gas-phase dissociative electron attachment e⁻ + SiEtF2 → SiEtF + F⁻ | r²SCAN-D4//ωB97X-D3(BJ) (remark: not checked against measurements) | thermodynamic threshold energy at 0 K 2.20 eV
an interstitial N2 molecule in amorphous InGaZnO4 of low density (4.75 g/cm³), Fermi level at the conduction band minimum, against N2 gas | HISS (remark: a learned potential made the glass; not checked against measurements; without dispersion) | standard deviation of the formation energy across sites adjacent to voids in charge state 0 0.04 eV
gas-phase reaction InEt2(hmds) + NH3 → InEt(NH2)(hmds) + C2H6, hmds: bis(trimethylsilyl)amido | r²SCAN-D4//PBE0-D3(BJ) (remark: not checked against measurements; the barrier from the reactants' complex may be much higher) | one-step activation enthalpy at 298 K relative to the separated reactants 66.6 kJ/mol
TiN (100), bare, reaction Zr(NMe2)4 → C8H23N4Zr* + H* (by C-H scission, on the surface's metal atoms; Zr(NMe2)4 = tetrakis(dimethylamido)zirconium), at a gas pressure of 10 Pa, in a 1.16 nm² simulation cell | transition-state theory on optB88-vdW//r²SCAN+rVV10 (remark: r2SCAN+rVV10 missed its lab check on sticking probabilities; assumes that the H is carried off; crowded by its periodic images) | log10 of the net turnover frequency in s⁻¹ at 150 °C, neglecting competing reactions 2.6 | log10 of the net turnover frequency in s⁻¹ at 250 °C, neglecting competing reactions 4.0 | log10 of the net turnover frequency in s⁻¹ at 350 °C, neglecting competing reactions 4.1 | log10 of the net turnover frequency in s⁻¹ at 450 °C, neglecting competing reactions 4.1
MoOCl3 adsorbed on Si-terminated hexagonal MoSi2(10-11) | RPBE//rev-vdW-DF2 (remark: the same calculation in rev-vdW-DF2 missed its lab check on binding energies; some starts fell apart, so it may be short-lived) | G_ads (harmonic), 10 Pa, 200 °C 0.21 eV | G_ads (harmonic), 10 Pa, 300 °C 0.53 eV | G_ads (harmonic), 10 Pa, 400 °C 0.83 eV
7-layer stack of H-MoTe2 in AbA BcB CaC AbA BcB CaC AbA stacking, stacking written from the bottom layer up, anion sites capitalized | r²SCAN+rVV10 | in-plane lattice constant held at the single-layer value 3.536 angstrom
H2 adsorbed on dried amorphous SiO2, with strained, exposed Si and 1.4 free OH per nm², coverage 0.69 per nm², intact | RPBE-D3//r²SCAN+rVV10 (remark: the same calculation in r2SCAN+rVV10 missed its lab check; one small patch, and a learned potential made the glass; the surface is metastable, as it has a lower form) | adsorption energy E_ads (negative = exothermic) -0.10 eV
SiCl₃(ads) → SiCl₂(ads) + Cl(ads) on the Mo(321) surface | harmonic transition-state theory on r²SCAN+rVV10//rev-vdW-DF2 (remark: the same calculation in rev-vdW-DF2 missed its lab check on barriers; a reactant or product has no intact minimum; further bonds break past the saddle) | log10 of the rate constant of the forward reaction in s⁻¹ at 200 °C 11.6 | log10 of the rate constant of the forward reaction in s⁻¹ at 300 °C 11.8 | log10 of the rate constant of the forward reaction in s⁻¹ at 400 °C 11.9
gaseous i-C3F7, name: heptafluoroisopropyl radical | ωB97X-D3(BJ) | shortest C–F bond length 1.319 angstrom | greatest internuclear distance among the carbon–fluorine bonds 1.346 angstrom | bond distance R(C-C) 1.509 angstrom
MoCl(NH₂) + O⁻ channel of DEA to gaseous MoOCl(NH₂) | B2GP-PLYP-D3(BJ)//ωB97X-D3(BJ) (remark: not checked against measurements; a ground state's spin is unsure) | thermodynamic threshold energy at 0 K 5.35 eV
β-Ga2O3 (C2/m) with Cl on 5.56% of the O sites (3.2×10²¹ cm⁻³), periodic array of neutral dopants, site beside 3 Ga (1 of them tetrahedral), at the undoped r2SCAN lattice, no spin-orbit coupling | HSE06 on r²SCAN geometries (remark: this method missed its lab check) | Burstein–Moss shift of the undoped host at the same electron concentration in the rigid-band approximation 1.958 eV | optical mass for the same number of electrons added to the frozen bands of the undoped host 0.564 m₀ | unscreened plasma frequency ħω_p (rigid-band model of the undoped host, same electron density) 2.78 eV
argutite (GeO₂), B-for-Ge substitution (B_Ge) | DD-RSH-CAM (remark: this method missed its lab check on levels) | emission FWHM at 300 K for electron capture in charge state 0 0.79 eV
amorphous InGaZnO_x (In/Ga/Zn molar ratio 4/1/1), O atom (bonded to 3 In and 1 Zn; 3.45 Å from the defect) at interstitial H (charge +1; as a hydroxyl; nearest metals Zn at 2.2 Å, Zn at 2.3 Å, In at 2.7 Å, In at 2.7 Å and In at 2.8 Å) | r2SCAN meta-GGA (remark: such values missed their lab check; a learned potential made the glass; includes a lasting rearrangement of the glass) | NQCC C_Q for ¹⁷O 1.86 MHz | asymmetry η_Q of the quadrupole coupling tensor 0.69
single Mn atom on free-standing monolayer 1H-MoTe₂ with one Te of the top layer substituted by O, at the site with the largest binding energy | r²SCAN+rVV10 | shortest Mn-Te distance 2.64 angstrom
V_O with 2 added F near the a-Al₂O₃/a-InGaZnO₄ interface, within non-crystalline Al₂O₃, 2.0 Å from interface no. 1 | r2SCAN meta-GGA (remark: one site in one model; a lower structure may be missing; not checked against measurements) | E_bind(2 F) referenced to free atoms, positive for binding, at E_F = E_V of a-InGaZnO₄ 6.88 eV | E_B (positive = exothermic binding) from 2 atomic F, midgap E_F in a-InGaZnO₄ 8.39 eV | passivation energy gain relative to 2 free F atoms (positive = bound), for the Fermi level at E_C in a-InGaZnO₄ 9.90 eV
an isolated pair of neutral B and Tl atoms, lowest electronic state found, classical scattering by the repulsive part of the potential, by centre-of-mass energy | scalar-relativistic PBE0 (remark: not checked against measurements) | momentum-transfer cross section at 100 eV 2.81 Å² | momentum-transfer cross section at 300 eV 1.63 Å² | momentum-transfer cross section at 1000 eV 0.787 Å² | momentum-transfer cross section at 3000 eV 0.354 Å²
OH/H-terminated Ge(100)-(2×1) (one of each per dimer, all OH on the same side of the dimer row), band of the O-H stretch of OH bonded to Ge (4 modes per cell) at the reacting site before the step O-H* + HfCl4 → O-HfCl3* + HCl, cell area 1.3 nm² | r²SCAN+rVV10 (remark: not checked against measurements; this method's intensities are noisy on Si and Ge, and weak ones by twofold or more) | out-of-plane IR intensity per cell 86 km/mol
amorphous In-Ga-Zn oxide (In:Ga:Zn = 1:1:4), Zn atom (bonded to 4 O; 3.59 Å from the defect) at interstitial H (charge -1; as H on metal; nearest metals Zn at 1.7 Å, Zn at 1.8 Å, Zn at 2.4 Å, Zn at 2.6 Å and Zn at 2.6 Å) | r2SCAN meta-GGA (remark: such values missed their lab check; a learned potential made the glass; usually not the lowest form at this charge) | zinc-67 quadrupolar coupling C_Q 16.7 MHz | asymmetry η_Q of the quadrupole coupling tensor 0.68
PtAl₂ (Fm3̄m, cubic), O interstitial defect (Oᵢ), ground-state configuration, O adjacent to 2 Al and 1 Pt | r2SCAN meta-GGA | partial charge on oxygen from Bader analysis -1.50 e | volume of the O atom's Bader basin 12.9 Å^3
one Cr atom on free-standing monolayer 1H-NbS2 with two S vacancies, one in each face and as close as they can be | rev-vdW-DF2 (remark: the same calculation in r2SCAN+rVV10 missed its lab check; a lower state that displaces an atom of the sheet isn't counted) | −ΔE_ads at the most stable site, relative to the free atom 3.38 eV | E_f at the lowest-energy site (μ_Cr = bulk Cr) 0.96 eV | energy at the global minimum site vs. adatom on the pristine sheet 0.65 eV
(111) surface of silicon with every outermost atom terminated by a single hydrogen atom, etch step (*Si)SiF3 + HCl(g) → *SiH + SiClF3(g) (HCl breaking the last Si-Si back bond), 1.15 nm² surface cell | transition-state theory on RPBE//r²SCAN+rVV10 (remark: r2SCAN+rVV10 missed its lab check on barriers) | decadic logarithm of the barrier-crossing frequency per vacant site in s⁻¹ from the gas at 1 Torr and 25 °C -30.0 | decadic logarithm of the barrier-crossing frequency per vacant site in s⁻¹ from the gas at 1 Torr and 250 °C -16.1 | decadic logarithm of the barrier-crossing frequency per vacant site in s⁻¹ from the gas at 1 Torr and 600 °C -8.6
C2H4 adsorbed on Al/Co-terminated CoAl(110) | detailed balance with unit sticking on RPBE//rev-vdW-DF2 (remark: the same calculation in rev-vdW-DF2 missed its lab check on binding energies) | log10(k_des/s⁻¹) at 200 °C 10.8 | log10(k_des/s⁻¹) at 300 °C 11.9 | log10(k_des/s⁻¹) at 400 °C 12.6
layered hexagonal (held flat) AlN with Zn on 8.33% of the cation sites and Si on 8.33% of the cation sites, clamped to the wurtzite phase's (0001) plane at -1% biaxial strain, one quasi-random Al40Zn4Si4N48 cell | r²SCAN+rVV10 | effective coordination number around N 3.3 | average bond length of N 1.792 angstrom
freestanding (100)-oriented monoclinic HfO₂ (P21/c) thin film with a thickness of 6 cation layers, 1 HF adsorbed on each surface per 27 Å² cell | r²SCAN+rVV10 (remark: not checked against measurements; sensitive to the arrangement of H; the k-mesh can miss a band edge) | energy from the valence band maximum to the vacuum level (average of both surfaces) 8.29 eV | mean electron affinity of the two faces 3.64 eV | computed VBM–CBM gap (counting any surface states) 4.66 eV